Calculated properties

Q: What does vdW-DF-C09 give for a neutral Sn-on-S antisite defect in Pb3SnSSe3 (space group Amm2) (calculated in a cell of 32 atoms)?
A: The calculated HOMO-LUMO energy gap ΔEHL is 0.000 eV.